Calculations on an interstitial iridium atom in 4H-carborundum (4H polytype, charge 0, spin 1/2, about C1 symmetry, nucleus: Si with 4 C at 1.80 to 1.89 Å, 5.38 Å from the atom with the most spin) with DD-PBE0 on HSE06 geometries (remark: the isotropic part lacks core polarization) yield an isotropic ²⁹Si hyperfine coupling a of -14.1 MHz and an axial ²⁹Si hyperfine coupling b (A∥ = a + 2b) of -1.41 MHz.